{"compound": "Sr2CoSi2O7", "space_group": "P-421m", "method": "r2SCAN+U", "heat of formation [eV/atom]": -3.02}